We ran r2SCAN on the (010) AgLa₂Se surface in No. 63 and found that its electron work function is 2.76 eV.

When the (010) WVO₄ surface in No. 60 is calculated with r2SCAN, the electron work function is 3.00 eV.

We ran r2SCAN on the (011) AlAgMg₂ surface in No. 63 and found that its electron work function is 3.96 eV.

We ran r2SCAN on the (111) V₃B₂ surface in No. 127 and found that its electron work function is 4.62 eV.

We ran r2SCAN on the (100) GaCo₅Sc₂B₂ surface in No. 127 and found that its electron work function is 3.86 eV.

When the (110) half-Heusler PdMgSb surface is calculated with r2SCAN, the electron work function is 4.45 eV.

When the (40-3) Nb₄PtCo₂Se₁₂ surface in No. 12 (no spin) is calculated with r2SCAN+rVV10, the electron work function is 5.44 eV.

When the (0001) Hf₂CaN₃ surface in No. 164 is calculated with r2SCAN, the electron work function is 3.37 eV.